HSE06-D3(BJ)//r2SCAN+rVV10 gives tricarbonyl(trimethylenemethane)ruthenium adsorbed on a full inhibitor layer of butyl(dimethylamino)dimethylsilane (bound by SiMe2(nBu)(NMe2) + H* → SiC6H15* + C2H7N; 2.1 per nm²), less one molecule per cell, on amorphous SiO2 with 4.1 OH per nm² (1.45 nm² cell) (remark: not checked against measurements; one patch of a glass that a learned potential made; the slab has a lower form) an adsorption energy of the intact molecule, negative when bound of -0.73 eV.